Calculated properties

- the first transition state in the aqueous cleavage of the Si-C bond of Si(OH)2F-CH2SiH3 (a cluster model of SiC or SiCO) by two HF, 3 further explicit waters, etchant at 1 mol/L, its parts already together, associative path; at this point: Si-F forms: B3LYP-D4/C-PCM internuclear distance of the scissile Si–C bond to the leaving group 1.847 Å, magnitude of the imaginary frequency ν‡ 154 cm^-1, bond-forming Si–F distance 2.294 Å, angle of the bond being formed to the leaving-group bond 84 °